{"formula": "SnSbF", "sg": "P-6m2, hexagonal", "xc": "rVV10", "DOS near E_F (about ±0.2 eV) [states/eV per atom]": 0.472, "average electron speed at the Fermi level [10⁵ m/s]": 7.020}
{"formula": "YTiO3", "sg": "Pm-3m, cubic", "xc": "LDA (VWN)", "DOS near E_F (about ±0.2 eV) [states/eV per atom]": 0.364}
{"formula": "α-tungsten silicide", "case": "ε_biax = -1.5% in the (001) plane, all other strains zero", "xc": "DFT (PBEsol)", "DOS near E_F (about ±0.2 eV) [states/eV per atom]": 0.086, "E_strained − E_unstrained [meV/atom]": 11.03, "average in-plane normal stress (+ tensile, − compressive) [GPa]": -9.122}
{"formula": "CdNiTiTe4", "case": "sheet", "xc": "DFT (PBEsol)", "DOS near E_F (about ±0.2 eV) [states/eV per atom]": 0.816, "largest local spin magnetic moment μ_spin [μB]": 0.006}
{"formula": "Sr2TiMnO6", "sg": "P4/mmm, tetragonal", "case": "+2.4% [110] uniaxial strain", "xc": "DFT (PBEsol)", "remark": "not the ground state; doubtful", "DOS near E_F (about ±0.2 eV) [states/eV per atom]": 0.115, "spin polarization P close to the Fermi level [%]": 95.84}
{"formula": "CoPd5I2", "case": "two-dimensional crystal", "xc": "DFT (PBE)", "DOS near E_F (about ±0.2 eV) [states/eV per atom]": 1.098, "spin polarization P close to the Fermi level [%]": -57.94, "largest local spin magnetic moment μ_spin [μB]": 2.279}
{"formula": "RhNiAl2", "sg": "P4/mmm, tetragonal", "case": "+2.4% [001] uniaxial strain", "xc": "PW91", "DOS near E_F (about ±0.2 eV) [states/eV per atom]": 0.422, "average electron speed at the Fermi level [10⁵ m/s]": 4.748, "E_strained − E_unstrained [meV/atom]": 2.556, "uniaxial tensile stress (negative in compression) [GPa]": 2.662}
{"formula": "Al2RuFeO6", "sg": "C2/m, monoclinic", "xc": "DFT (PBEsol)", "DOS near E_F (about ±0.2 eV) [states/eV per atom]": 0.678, "spin polarization P close to the Fermi level [%]": -21.99, "largest local spin magnetic moment μ_spin [μB]": 2.026}
{"formula": "ZnCdW2O6", "sg": "R3, rhombohedral", "case": "10 GPa", "xc": "DFT-LDA", "DOS near E_F (about ±0.2 eV) [states/eV per atom]": 0.431}
{"formula": "GeSe2", "sg": "P-3m1", "xc": "DFT-LDA", "DOS near E_F (about ±0.2 eV) [states/eV per atom]": 0.329}
{"formula": "NbRe5", "sg": "Cmmm, orthorhombic", "xc": "DFT (r2SCAN)", "DOS near E_F (about ±0.2 eV) [states/eV per atom]": 0.834}
{"formula": "hcp columbium", "sg": "P6_3/mmc, hexagonal", "xc": "DFT (PBE)", "DOS near E_F (about ±0.2 eV) [states/eV per atom]": 1.408}
{"formula": "CdSiAs2 (cadmium silicon diarsenide)", "sg": "P3m1, trigonal", "case": "3 GPa", "xc": "DFT (r2SCAN)", "DOS near E_F (about ±0.2 eV) [states/eV per atom]": 0.318, "average electron speed at the Fermi level [10⁵ m/s]": 4.211}
{"formula": "Ag3Cu2NiSn2", "sg": "R3m, rhombohedral", "xc": "WC", "DOS near E_F (about ±0.2 eV) [states/eV per atom]": 0.365}
{"formula": "CeCu2SiGe", "sg": "I4mm, tetragonal", "xc": "DFT-LDA", "remark": "doubtful", "DOS near E_F (about ±0.2 eV) [states/eV per atom]": 1.117, "spin polarization P close to the Fermi level [%]": 56.97}
{"formula": "cubic Heusler Ni2MnGa", "xc": "rev-vdW-DF2", "DOS near E_F (about ±0.2 eV) [states/eV per atom]": 0.678, "average electron speed at the Fermi level [10⁵ m/s]": 4.186, "spin polarization P close to the Fermi level [%]": -31.23, "largest local spin magnetic moment μ_spin [μB]": 3.237, "observed": "ordered moment = 3.05 μB (for Mn, 220 K, powder neutron diffraction)"}